{"compound": "reaction Hf(N(CH3)2)(NH3)(Cp)* → Hf(N(CH3)2)(NH2)(Cp)* + H* on Hf/N-terminated HfN(100)", "method": "rev-vdW-DF2", "remark": "this method puts whole depositions too far uphill", "reaction energy relative to isolated adsorbed species, without coadsorbate interactions [eV]": -1.83}
{"compound": "dissociation of adsorbed NH3 into adsorbed NH2 and H on PF3-precovered Rh(111) (3.0 PF3 per nm²)", "system": "A = 1.01 nm²", "method": "optB88-vdW//rev-vdW-DF2", "remark": "not checked against measurements", "reaction energy relative to isolated adsorbed species, without coadsorbate interactions [eV]": 0.28}
{"compound": "the reaction AlH2(acac)* → AlH(acac)* + H* on Pt(111)", "system": "acac: acetylacetonate", "method": "RPBE//rev-vdW-DF2", "remark": "this method puts whole depositions too far uphill; a pose with a barely broken bond is lower", "reaction energy relative to isolated adsorbed species, without coadsorbate interactions [eV]": -2.45}
{"compound": "SiFN(CH3)2* → SiN(CH3)2* + F* on Si-terminated HfSi(210) (b < c < a)", "method": "RPBE//rev-vdW-DF2", "remark": "not checked against measurements", "reaction energy relative to isolated adsorbed species, without coadsorbate interactions [eV]": -0.12}
{"compound": "CH3NC(CH3)(O)NCH3* decomposition to Me-amd* and O* over Co(0001)", "system": "Me-amd: N,N'-dimethylacetamidinate", "method": "rev-vdW-DF2", "remark": "not checked against measurements", "reaction energy relative to isolated adsorbed species, without coadsorbate interactions [eV]": -1.27}
{"compound": "breakdown of CH3C already adsorbed on Al/Ru-terminated RuAl(110) into CH3* and adsorbed C", "method": "optB88-vdW//rev-vdW-DF2", "remark": "not checked against measurements", "reaction energy relative to isolated adsorbed species, without coadsorbate interactions [eV]": 0.61}
{"compound": "SiI3OCH3(ads) → SiI2OCH3(ads) + I(ads) on clean Si-terminated ZrSi2(021), axes c < a < b", "method": "RPBE//rev-vdW-DF2", "remark": "not checked against measurements", "reaction energy relative to isolated adsorbed species, without coadsorbate interactions [eV]": -1.52}
{"compound": "CoI* → Co* + I* on CoSi2(110) (Co/Si termination)", "method": "rev-vdW-DF2", "remark": "this method puts whole depositions too far uphill", "reaction energy relative to isolated adsorbed species, without coadsorbate interactions [eV]": -0.20}
{"compound": "O abstraction from HCHO* forming CH2* and O* on Ru(0001) functionalized with 2.5 acac per nm²", "system": "1.59 nm² cell, acac: acetylacetonate", "method": "r²SCAN+rVV10//rev-vdW-DF2", "remark": "not checked against measurements", "reaction energy relative to isolated adsorbed species, without coadsorbate interactions [eV]": -1.10}
{"compound": "low-k organosilicate glass (SiCOH) with a 1:1 CH3:Si ratio (Si22C22O33H66 supercell)", "system": "reaction Si-O + CH3OH → Si-OCH3 + H-O of one molecule with one Si-O bond, attack on Si bonded to 3 O and 1 C, cleaving one 1.63 Å bond to O that bridges 2 Si at 132°, site chosen for low TS energy", "method": "r²SCAN+rVV10", "remark": "this method missed its lab check on reaction energies; the glass is a bond-switching model", "energy of reaction from the separated gas molecule and glass, negative when energetically favored [eV]": 0.03}
{"compound": "pristine amorphous InGaZnO4", "system": "etch step (*Br)(*O)2ZnBr → the surface without it + ZnBr2(g) (ZnBr2 leaving; once the site has reacted with 2 HBr), at the Zn that starts bonded to O at 1.92, O at 2.03, Br at 2.33 and Br at 2.63 Å, whose 1.92 Å bond breaks, whose 2.03 Å bond breaks, 1.16 nm² cell", "method": "rev-vdW-DF2//r²SCAN+rVV10", "remark": "not checked against measurements; it's only for a move to another site; one patch of a glass that a learned potential made; other bonds change too", "E(adsorbed products) − E(reactants), before desorption [eV]": 0.43}
{"compound": "reaction Al(N(CH3)2)(Me-amd)* → Al(Me-amd)* + N(CH3)2* on Al/Cu-terminated θ-CuAl2(101)", "system": "Me-amd: N,N'-dimethylacetamidinate", "method": "rev-vdW-DF2", "remark": "this method puts whole depositions too far uphill", "reaction energy relative to isolated adsorbed species, without coadsorbate interactions [eV]": 0.18}